First-principles data

At the DFT (LDA) level, the Zn_{Fe} defect in Ba1 Fe2 S4 (space group P63, hexagonal) (1 in every 8 substituted) shows a calculated HOMO-LUMO energy gap ΔEHL of 0.000 eV. At the DFT-PBEsol level, the N_{O} defect (next to 4 Y) in O6 Sc1 Y3 (space group P3m1, trigonal) (1 in every 18 substituted) shows a lattice constant a of 3.587 angstrom, a lattice constant c of 11.40 angstrom, a mean distance between the dopant and its 4 nearest neighbours of 2.238 angstrom and a volumetric strain based on volume per atom of 0.650 %.